Computed values

FeRu$_{3}$Ga$_{12}$ (space group Amm2) (biaxially strained by +1.2% in the (001) plane) was studied in PET-MAD-S 1.6 (machine-learned potential), where its strain energy per atom equals 3.080 meV atom⁻¹ and its mean in-plane stress σ$_{∥}$ (positive = tensile) equals 2.376 GPa.
Within CHGNet 0.3.0 (machine-learned potential), BaCu3O4 (space group Cmmm) (+4.5% uniaxial strain along [001], other dimensions held) is found to have a strain energy per atom of 4.087 meV atom⁻¹ and a tension-positive uniaxial stress of 1.930 GPa.